First-principles data

compound; symmetry; case; theory; result
MnPt2Cu5 intermetallic; Pbam; neutral Pt_{Mn} defect, supercell size: 32 atoms; r2SCAN+rVV10; "D(E) averaged from about 0.4 eV below to about 0.4 eV above EF 0.357 states/eV per atom; spin polarization near the Fermi level -0.80 %; total spin moment ms of the cell 4.446 μB; maximum atom-resolved spin moment 4.092 μB"
barium zinc aluminum silicide (BaZnAlSi2); I-4m2; neutral Vac_{Si} defect, supercell size: 25 atoms; optPBE-vdW; D(E) averaged from about 0.4 eV below to about 0.4 eV above EF 0.350 states/eV per atom
Nb14ZnSn intermetallic; P4/mmm; -; HSE12s; D(E) averaged from about 0.4 eV below to about 0.4 eV above EF 0.890 states/eV per atom
Ta3WSe8; -; neutral Se vacancy (site 3 of 4) in a sheet, 36-atom cell; r2SCAN; D(E) averaged from about 0.4 eV below to about 0.4 eV above EF 0.402 states/eV per atom